Simulation summary

Nb2MoGe2Si4 in C2, at 6 GPa; LAK; reflectance at 589 nm 51.44 %; refractive index at 589 nm 4.942; extinction coefficient at 589 nm 2.323; refractive index at 193 nm 2.342; extinction coefficient at 193 nm 3.461
Lu2Mo2C3 in C2/m, No. 12, ε_biax = -0.75% in the (001) plane; r2SCAN; reflectance at 589 nm 44.70 %; refractive index at 589 nm 3.221; extinction coefficient at 589 nm 2.341; refractive index at 193 nm 2.120; extinction coefficient at 193 nm 2.038
TaV2Ge2 in P4/mbm, +2% uniaxial strain along [100]; r2SCAN; reflectance at 589 nm 53.25 %; refractive index at 589 nm 3.213; refractive index at 193 nm 2.398; extinction coefficient at 193 nm 2.523
Ru2As3N in Pm, No. 6; r²SCAN+rVV10; reflectance at 589 nm 47.42 %; refractive index at 589 nm 4.778; extinction coefficient at 589 nm 1.721; refractive index at 193 nm 1.738; extinction coefficient at 193 nm 2.731
YAu4Ag2 in I4/mmm; MN12-L; reflectance at 589 nm 68.50 %; refractive index at 589 nm 1.393; extinction coefficient at 589 nm 3.459; refractive index at 193 nm 1.079; extinction coefficient at 193 nm 1.593
boron monosulfide (BS) in Fmm2, No. 42; r²SCAN+rVV10; reflectance at 589 nm 19.62 %; refractive index at 589 nm 2.591; extinction coefficient at 589 nm 0.000; refractive index at 193 nm 3.772; extinction coefficient at 193 nm 1.136
Mn4CoAl5 in P4/mmm, No. 123; PBEsol; reflectance at 589 nm 50.85 %; refractive index at 589 nm 2.442; extinction coefficient at 589 nm 2.833; refractive index at 193 nm 2.261; extinction coefficient at 193 nm 2.561
AgCu2S2O10 in C2/m; optPBE-vdW; reflectance at 589 nm 10.68 %; refractive index at 589 nm 1.071; extinction coefficient at 589 nm 0.712; refractive index at 193 nm 1.982; extinction coefficient at 193 nm 0.165
monoclinic Ba2BiTaO6; G0W0+BSE; reflectance at 589 nm 16.74 %; refractive index at 589 nm 2.385
lutetium orthoaluminate (LuAlO3) in R3m, No. 160; HSE06+BSE; reflectance at 589 nm 12.43 %; refractive index at 589 nm 2.089 [experiment: LuAlO3 (Pnma): refractive index 1.94 (298 K, Ce-activated)]
ZrCoGe2 in P4/nmm, No. 129; PBEsol; reflectance at 589 nm 54.26 %; refractive index at 589 nm 2.858; extinction coefficient at 589 nm 3.180; refractive index at 193 nm 1.626; extinction coefficient at 193 nm 2.421
MoNi3 in Pmmn; OFR2; reflectance at 589 nm 65.26 %; refractive index at 589 nm 4.930; extinction coefficient at 589 nm 4.647; refractive index at 193 nm 0.988; extinction coefficient at 193 nm 2.024
Sc2MnAgC in P4/mmm, +0.75% shear strain between [001] and [110]; PBEsol; reflectance at 589 nm 38.44 %; refractive index at 589 nm 2.360; extinction coefficient at 589 nm 2.011; refractive index at 193 nm 1.472; extinction coefficient at 193 nm 1.881
carborundum (SiC) in P3m1, No. 156, -1% uniaxial strain parallel to [1-100]; HSE06+BSE; reflectance at 589 nm 21.05 %; refractive index at 589 nm 2.696 [experiment: unstrained SiC (α, wurtzite, P63mc): refractive index 2.65 (300 K)]
Mg3IrO6 in R-3, -2% biaxial strain in the (0001) plane; PBEsol; reflectance at 589 nm 30.01 %; refractive index at 589 nm 1.652; extinction coefficient at 589 nm 1.552; refractive index at 193 nm 2.030; extinction coefficient at 193 nm 1.329
Cr7Sn in Pm-3, No. 200; r2SCAN; reflectance at 589 nm 64.67 %; refractive index at 589 nm 3.364; refractive index at 193 nm 1.078; extinction coefficient at 193 nm 2.391
IrB2 in Pmmn, at 15 GPa; r2SCAN; reflectance at 589 nm 56.50 %; refractive index at 589 nm 2.496; extinction coefficient at 589 nm 3.276; refractive index at 193 nm 2.234; extinction coefficient at 193 nm 1.723
BaSr3O8 in Pmm2, +3.38% shear strain between [001] and [100]; PBEsol; reflectance at 589 nm 8.654 %; refractive index at 589 nm 1.834; extinction coefficient at 589 nm 0.000; refractive index at 193 nm 2.178; extinction coefficient at 193 nm 0.330
SnSi5C2 in Pmm2, No. 25, sheared by +5.4% between the [010] and [100] axes; r2SCAN; reflectance at 589 nm 58.42 %; refractive index at 589 nm 3.525; refractive index at 193 nm 1.037; extinction coefficient at 193 nm 2.614
Sr2HfTiO6 in P4/mmm, No. 123, under 2.5 GPa; G0W0+BSE; reflectance at 589 nm 14.34 %; refractive index at 589 nm 2.219
HfPd4In3 in R-3m, No. 166; r2SCAN; reflectance at 589 nm 50.62 %; refractive index at 589 nm 2.833; extinction coefficient at 589 nm 2.873; refractive index at 193 nm 1.707; extinction coefficient at 193 nm 2.190
SrMg2Cu in Cmcm, No. 63; r2SCAN; reflectance at 589 nm 60.29 %; refractive index at 589 nm 2.508; extinction coefficient at 589 nm 3.599; refractive index at 193 nm 0.603; extinction coefficient at 193 nm 1.169
Na2MnSnS4 in I-4, No. 82, lattice parameters set to Na2MnSnSe4 values; HSE06; reflectance at 589 nm 16.12 %; refractive index at 589 nm 2.342; extinction coefficient at 589 nm 0.000; refractive index at 193 nm 2.283; extinction coefficient at 193 nm 1.268
Al5NAs2Sb2 in Cm, No. 8, under 1 GPa; r2SCAN; reflectance at 589 nm 28.41 %; refractive index at 589 nm 3.264; extinction coefficient at 589 nm 0.236; refractive index at 193 nm 1.438; extinction coefficient at 193 nm 2.473
MgCd3 in Pmmn, No. 59, lattice parameters set to MgAg3 values; r2SCAN; reflectance at 589 nm 72.98 %; extinction coefficient at 589 nm 5.792; refractive index at 193 nm 0.210; extinction coefficient at 193 nm 1.841
AgAuS2 in C2/m, No. 12; r²SCAN+rVV10; reflectance at 589 nm 43.97 %; refractive index at 589 nm 2.941; extinction coefficient at 589 nm 2.337; refractive index at 193 nm 1.899; extinction coefficient at 193 nm 2.051
tetragonal tungstia in P4/ncc, No. 130, +1.5% uniaxial strain parallel to [001]; HSE06 (remark: doubtful); reflectance at 589 nm 20.50 %
PbNiBiF in P4/nmm, No. 129; r2SCAN; reflectance at 589 nm 47.31 %; refractive index at 589 nm 3.104; extinction coefficient at 589 nm 2.593; refractive index at 193 nm 1.006; extinction coefficient at 193 nm 1.801
Sr2Ir2GeSi in P4mm, No. 99; AM05; reflectance at 589 nm 41.08 %; refractive index at 589 nm 2.467; extinction coefficient at 589 nm 2.175; refractive index at 193 nm 1.458; extinction coefficient at 193 nm 1.579
ScRhIn5 in P4/mmm; MS1; reflectance at 589 nm 58.91 %; refractive index at 589 nm 3.148; extinction coefficient at 589 nm 3.666; refractive index at 193 nm 0.877; extinction coefficient at 193 nm 2.362
Bi2VAlO6 in P4/mmm, No. 123; PBEsol; reflectance at 589 nm 16.76 %; refractive index at 589 nm 2.292; extinction coefficient at 589 nm 0.419; refractive index at 193 nm 1.868; extinction coefficient at 193 nm 2.420
SrCaSe4 in P4/nbm, No. 125, lattice parameters set to SrCaTe4 values; evGW0@PBEsol; reflectance at 589 nm 16.09 %; refractive index at 589 nm 2.340; extinction coefficient at 589 nm 0.000; refractive index at 193 nm 2.034; extinction coefficient at 193 nm 1.359